Simulation summary

hybrid DFT (HSE06) run on Ga7AlAs8 (F-43m), C on Ga's site, an ordered alloy, on the 4a site with 4 As neighbours at a mean 2.46 Å (remark: a further charge may be stable; this method missed its lab check) finished: maximum stable charge state, q_max = 1 e, lower limit of the stable charge states = -1 e
RPBE//r²SCAN+rVV10 run on initially bare 4H-SiC(11-20) after adsorption of 1.9 F per nm², simulation cell with a 1.07 nm² cross-section parallel to the surface (remark: r2SCAN+rVV10 missed its lab check on level shifts) finished: ΔV_vac relative to the unmodified surface, referenced to the bulk-like potential in the slab interior = 0.35 eV
DD-r²SCAN + one-dimensional multiphonon theory with HSE06 coupling run on rutile titania, platinum replacing titanium, spin magnetic moments of 1 and 0 μB in charge states +1 and 0, respectively (remark: depends on the cell's size; the host also self-traps holes; from an extrapolated curve; near or past the s-wave limit, so it only shows fast capture; such values missed their lab check badly, and real capture can be far faster) finished: direct NMP hole capture cross section, 300 K, charge state 0 = 2e-14 cm²
DFT (r2SCAN) run on substitutional F at the O site in a-InGaZnO with In:Ga:Zn = 3:1:2, mean of the values at the individual sites (remark: a learned potential made the glass; not checked against measurements; the sites that gave a value needn't be typical; some of the neutral vacancies are shallow in r2SCAN, and may ionise in a larger cell) finished: Fermi level, counted upwards from the conduction band minimum, at which the ion takes two electrons and parts into a neutral O vacancy and a distant ion (charge +1) = 0.79 eV
r²SCAN+rVV10 run on GaN (0001) slab carrying 0.75 F per top Ga, ligand transfer F* + Hhfac → hfac* + HF, which hands hfac to a top Ga atom (originally bonded to 3 N and 3 F), simulation cell with a 1.40 nm² cross-section parallel to the surface (remark: not checked against measurements; other bonds change too; the polar slab has an unscreened field) finished: adsorption energy E_ads prior to reaction, with negative values for exothermic adsorption = -2.09 eV, overall reaction energy, separated reactants to separated products = -1.24 eV, ΔE_rxn (separated reactants → adsorbed products, before desorption) = -2.72 eV, desorption energy (E_des) of the gas-phase product = 1.48 eV
r²SCAN+rVV10//rev-vdW-DF2 run on dissociation of adsorbed Al(CH3)2Cl into adsorbed Al(CH3)2 and Cl on the Ta-covered, Al-terminated Al3Ta(110) surface (17.9 Ta nm⁻²), 1.4 nm² of surface per periodic cell (remark: the same calculation in rev-vdW-DF2 missed its lab check on clean surfaces' barriers; a bond is so stretched that an adsorbate may be little more than its pieces; an adsorbed state may be short-lived; it may split as it lands; no saddle was found on the path) finished: barrier along the proposed path, relative to the adsorbed reactant = 0.31 eV
HSE06 on r²SCAN geometries run on amorphous In-Zn mixed oxide with a molar In-to-Zn ratio of 2:1, O atom (bonded to 2 In and 2 Zn; to 3 In and 1 Zn without the defect; 1.80 Å from the defect) at an O vacancy (charge 0; the missing O was bonded to 1 In and 3 Zn; nearest metals Zn at 1.9 Å, In at 2.2 Å, Zn at 2.3 Å, Zn at 2.3 Å and In at 3.3 Å) (remark: such values missed their lab check; a learned potential made the glass; includes a lasting rearrangement of the glass) finished: nuclear quadrupole coupling constant C_Q of ¹⁷O = -1.77 MHz
DFT (r2SCAN) run on amorphous In-Zn mixed oxide with a molar In-to-Zn ratio of 1:2, O atom (bonded to 3 In and 1 Zn; 3.06 Å from the defect) at an O vacancy (charge +2; the missing O was bonded to 1 In and 3 Zn; nearest metals Zn at 1.8 Å, In at 2.5 Å, Zn at 2.5 Å, Zn at 2.6 Å and In at 3.3 Å) (remark: such values missed their lab check; a learned potential made the glass; includes a lasting rearrangement of the glass) finished: nuclear quadrupole coupling constant C_Q of ¹⁷O = -2.41 MHz, electric-field-gradient (EFG) asymmetry η = 0.75